With DD-PBE0 on HSE06 geometries, we obtain for the B-Ge pair (BC–GeSi) in 4H-CSi (4H polytype, charge +1, spin 1, on the hexagonal site of Si and the quasi-cubic site of C, about C1 symmetry, nucleus: Si with 3 C at 1.88 to 1.89 Å and 1 B at 1.93 Å, 1.93 Å from the atom with the most spin) (remark: the ground state is unsure; the isotropic part lacks core polarization) an isotropic ²⁹Si hyperfine coupling a of 15.4 MHz and an axial ²⁹Si hyperfine coupling b (A∥ = a + 2b) of 0.34 MHz.